Compound & Case & Functional & Remark & F 1s BE (vs. E$_{vac}$ of the adsorbate-free surface, one-point calibration to experiment) [eV] \\
\hline
clean monoclinic HfO$_{2}$(001) slab & F atom (bonded to S, and to Hf of the surface) of intact adsorbed SF6, coverage 0.95 per nm² & HSE06 ΔSCF on r2SCAN+rVV10 geometries & its lab check passed, but had no case like this; the surface is metastable, as it has a lower form & 694.34 \\
clean β-Si$_{3}$N$_{4}$(10$\bar{1}$0) surface & F atom (bonded to H, and to Si of the surface) of intact adsorbed HF, coverage 0.76 per nm² & r2SCAN ΔSCF on r2SCAN+rVV10 geometries & its lab check passed, but had no case like this; at best metastable, as a reacted form is lower; less sure, as electrons probably drifted into a level that the hole pulls down & 695.91 \\
fluorinated ZnO(10$\bar{1}$0) surface of wurtzite, 11.9 F per nm² & surface F atom (bonded to 3 Zn; 1.8 Å below the adsorbate-free surface's top heavy atom) beside reacted ClF3 (split into ClF2 (on O and Zn) and F (on Zn)), coverage 0.75 per nm² & HSE06 ΔSCF on r2SCAN+rVV10 geometries & its lab check passed, but had no case like this; the surface is metastable, as it has a lower form; other products may be lower & 691.75 \\
AlN(0001) surface with three F atoms per four surface Al atoms & surface F atom (bonded to Al, and to Si of the adsorbate; 0.1 Å above the adsorbate-free surface's top heavy atom) beside reacted SiMe3Cl (split into C3H9Si (on F) and Cl (on Al)), coverage 1.00 per nm² & HSE06 ΔSCF on r2SCAN+rVV10 geometries & its lab check passed, but had no case like this; the slab has an unscreened polarization field; the slab's own field lowers the top's lines by roughly 0.55 eV against the substrate's; other products may be lower & 693.13 \\
hydroxylated α-Al2O3(0001), with 15.3 bridging OH per nm² & F atom (in a molecule with no bond to the surface; bonded to H; accepting 2 H bonds from O, donating an H bond to O) of intact adsorbed HF, coverage 0.73 per nm² & PBEsol ΔSCF on r2SCAN+rVV10 geometries & its lab check passed, but had no case like this & 689.73 \\